Formula  Symmetry  Case  Theory  Remark  Result
baddeleyite-type HfO2  -  Sn atom occupying a Hf lattice site neighboring a Si atom occupying a Hf lattice site (Sn_Hf–Si_Hf), charge +1, spin 1/2, about C1 symmetry, nucleus: O with 4 Hf at 2.14 to 2.31 Å, 2.48 Å from the atom with the most spin  r²SCAN on HSE06 geometries  -  ¹⁷O C_Q -0.86 MHz; Voronoi spin population of the atom 0.052 electrons
alpha-Al2O3  R-3c  Si on Al's site next to Si on Al's site, charge +1, spin 1/2, about C1 symmetry, nucleus: O with 1 Si at 1.70 Å and 2 Al at 1.85 to 1.96 Å, 2.45 Å from the atom with the most spin  r²SCAN on HSE06 geometries  this charge is never the stable one; the sign means little, as η is near 1  ¹⁷O C_Q 4.01 MHz